When the (1 0 0) face of orthorhombic Y6In5Ga in Cmmm (thickness t = 7.8 Å) is calculated with r²SCAN, the electron work function is 3.78 eV.

As measured, undoped PtS2 (P-3m1) has a band gap of 0.95 eV (layer-type structure). We ran HSE on Pb_Pt in 1T-PtS2 (1/9 substitution) and found that its computed largest gap near EF is 1.408 eV and its computed occupied-unoccupied gap is 1.408 eV.